{"formula": "TiBr4 adsorbed on Si(111), with one H on each top Si atom", "case": "coverage 0.87 per nm², intact", "xc": "r2SCAN+rVV10", "shortest nonbonded distance from adsorbate Br to surface H [Å]": 3.21, "largest change in Br-Ti bond length on adsorption [Å]": 0.002}